Calculated properties

We ran HSE06 on r²SCAN geometries on a Zn atom (bonded to 4 O at 1.95 to 1.99 Å) (the higher in coupling of 2 such) in a-InZnO (In:Zn = 1:2) (defect-free, quenched sample 7) (remark: such values missed their lab check; a learned potential made the glass) and found that its nuclear quadrupole coupling constant C_Q of ⁶⁷Zn is 22.0 MHz.
We ran LAK on r²SCAN geometries on a Zn atom (bonded to 4 O; 3.91 Å from the defect) at interstitial H (charge +1; as a hydroxyl; nearest metals Zn at 2.3 Å, Zn at 2.3 Å, Zn at 2.6 Å, Zn at 2.6 Å and Zn at 2.7 Å) in a-InZnO (In:Zn = 1:5) (remark: such values missed their lab check; a learned potential made the glass) and found that its nuclear quadrupole coupling constant C_Q of ⁶⁷Zn is -12.6 MHz.
When a Zn atom (bonded to 4 O; 3.39 Å from the defect) at an O vacancy holding one H (charge +1; as H on metal; the missing O was bonded to 1 In, 1 Ga and 2 Zn; nearest metals Zn at 1.9 Å, Zn at 2.0 Å, Ga at 2.4 Å, In at 2.4 Å and Zn at 2.9 Å) in a-InGaZnO (In:Ga:Zn = 1:3:6) is calculated with r2SCAN meta-GGA (remark: such values missed their lab check; a learned potential made the glass; the sign means little, as η is near 1), the nuclear quadrupole coupling constant C_Q of ⁶⁷Zn is 11.9 MHz and the η (EFG) is 0.99.
When a Zn atom (bonded to 5 O at 1.96 to 2.21 Å) in a-GaZnO (Ga:Zn = 1:1) (defect-free, quenched sample 8) is calculated with r2SCAN meta-GGA (remark: such values missed their lab check; a learned potential made the glass), the nuclear quadrupole coupling constant C_Q of ⁶⁷Zn is -23.8 MHz and the η (EFG) is 0.67.